| formula | symmetry | case | theory | remark | result |
|---|---|---|---|---|---|
| ZnMgO₂ | #166 | -1.5% strain applied along the [112̄0] axis | DFT-r2SCAN | - | lowest zone-center optical phonon frequency (negative if imaginary) 110.5 1/cm; average high-frequency dielectric constant 3.749; isotropically averaged refractive index n(λ → ∞) 1.936 |
| Al₃YIn₄N₈ | #8 | - | DFT-PBE | - | ⟨dNN⟩ (Y site, 4-fold coordination) 2.230 Å |
| TiHfGe₂ | #51 | -2.4% strain applied along the [001] axis | DFT-PBEsol | - | unit cell dimension a 7.622 Å; lattice constant b 3.801 Å; c-axis length 4.613 Å; density ρ 9.236 g cm⁻³; mean nearest-neighbour distance 2.692 Å; shortest Ti nearest-neighbour distance 2.692 Å |
| LiInPI | R3m | at 0.5 GPa | GLLB-SC | - | conduction-band effective mass 0.41 m₀ |
| SnSiO₄ | #216 | - | DFT-PBEsol | - | volume per atom 22.4 Å3/atom |
| Pb₂SSe | - | sheet | PW91 | doubtful | conduction-band effective mass 0.16 m₀ |
| rock salt ScSe | #225 | +2.4% axial strain along [111] at fixed cross-section | DFT-PBE | - | lowest zone-center optical phonon frequency (negative if imaginary) 215.7 1/cm |
| HgPbTe₂ | #160 | under biaxial strain of +1.2% in the (0001) plane | PBE+D3(BJ) | - | hole effective mass (harmonic mean over directions) 0.343 m₀; energy relative to the unstrained structure 1.623 meV per atom; average in-plane stress (tensile positive) 0.578 GPa |
| InGaTe2 | P63mc | - | PBE+D3(BJ) | - | lowest zone-center optical phonon frequency (negative if imaginary) 18.82 1/cm |
| PtCo₃GeSi₃ | #146 | under biaxial strain of +1.5% in the (112̄0) plane | DFT-PBE | - | density of states N(E) averaged over approximately EF ± 0.2 eV 0.466 states/eV per atom; energy relative to the unstrained structure 4.829 meV per atom; average in-plane stress (tensile positive) 4.164 GPa |
| Ga₃AsSb₂ | #44 | -2.4% axial strain along [100] at fixed cross-section | PET-OMAD-S (machine-learned potential) | - | energy relative to the unstrained structure 4.830 meV per atom; σ_uniaxial (tensile > 0) -2.501 GPa |
| InTe | - | sheet, +1% in-plane biaxial strain | DFT-PBEsol | - | ionization potential (IP) 5.44 eV |
| AuIn₂Cl₃ | #164 | - | DFT-PBEsol | - | volume per atom 26.2 Å3/atom |
| Fe₂BaB₂O₇ | #63 | - | DFT-r2SCAN | - | net magnetic moment μ 0.00 μB per atom |
| LaCsNF | #160 | +1.5% strain applied along the [112̄0] axis | DFT-PBEsol | - | calculated band gap 1.40 eV |
| CoSe | #194 | -3.6% strain applied along the [0001] axis | DFT (LDA) | doubtful | average Fermi velocity 3.454 10⁵ m/s |
| VTiCN | #156 | - | DFT-PBEsol | - | net magnetic moment μ 0.15 μB per atom |
| PdCo₅ | #164 | - | MACE-MPA-0 (machine-learned potential) | - | shear modulus (VRH average) 78.86 GPa; E_Hill 207.5 GPa; stiffness matrix element C11 313.0 GPa; stiffness matrix element C12 145.0 GPa; stiffness matrix element C13 109.3 GPa; stiffness matrix element C33 336.3 GPa |
| NiCo₃Si₈ | #12 | under biaxial strain of +1.5% in the (100) plane | GFN1-xTB (tight binding) | - | energy relative to the unstrained structure 4.396 meV per atom; average in-plane stress (tensile positive) 3.164 GPa |
| TaTiPb₂O₆ | #123 | +1.6% strain applied along the [110] axis | DFT-PBEsol | doubtful | largest local spin magnetic moment μ_spin 0.000 μB |
| AlCu₂Ag | #44 | -2.4% strain applied along the [001] axis | EAM (force field) | - | energy relative to the unstrained structure 1.023 meV per atom; σ_uniaxial (tensile > 0) -0.876 GPa |
| NiPt₃Si₄ | #26 | under biaxial strain of -0.75% in the (001) plane | DFT-PBE | - | distance from Ni to its farthest first-shell neighbor 2.860 Å; strain perpendicular to the (001) plane 0.726 % |
| Si₃GeO₈ | #123 | - | HSE06@PBE | - | calculated band gap 2.25 eV |
| W2S3Se | - | sheet | WC | - | calculated direct band gap 1.840 eV |